First-principles data

Calculations on Mo_Pd (site 1 of 4) in keithconnite (Pd20Te7) (1 in every 20 substituted) with DFT-r2SCAN yield an energy of substitution of 1.69 eV.

Calculations on Ga_Si in palladium silicide [#225] (1 in every 8 substituted) with MS-B86bl yield an energy of substitution of 0.07 eV.

With BEEF-vdW, we obtain for Co_In (3-fold site) in In3Se4 [#166] (1 in every 12 substituted) (remark: doubtful) an energy of substitution of 1.27 eV.

Calculations on Pd_Pb in B1 lead(II) selenide (1 in every 16 substituted) with rev-vdW-DF2 (remark: doubtful: it includes the strain energy of another functional's geometry) yield an energy of substitution of 2.00 eV.

With PET-OMat-S (machine-learned potential), we obtain for Co_Ni in NiZrGeAs [#129] (1 in every 8 substituted) an energy of substitution of 0.29 eV.

With DFT-HSE06, we obtain for Ga substituting for In (site 2 of 2) in monoclinic InVO4 [C2/m] (1 in 4) an energy of substitution of -0.12 eV.

With DFT-PBEsol, we obtain for Ge_Au in gold (1 in every 27 substituted) (remark: doubtful) an energy of substitution of 0.07 eV.

Calculations on Sn_Sb (site 1 of 3) in Ca2TiPd3Sb4 [#21] (1 in every 12 substituted) with DFT-r2SCAN (remark: doubtful: it includes the strain energy of another functional's geometry) yield an energy of substitution of -0.13 eV.